First-principles data

[r2SCAN on HSE06 geometries] wurtzite AlN (space group No. 186), cobalt incorporated on the aluminum sublattice, charge -2, spin 1, about C1 symmetry, nucleus: N with 4 Al at 1.88 to 1.90 Å, 3.14 Å from the atom with the most spin (remark: in a test radical the isotropic part was over 25% off the all-electron value): isotropic part of the nitrogen-14 hyperfine tensor = 2.49 MHz, ¹⁴N anisotropic hyperfine constant b (A∥ = a + 2b) = 0.42 MHz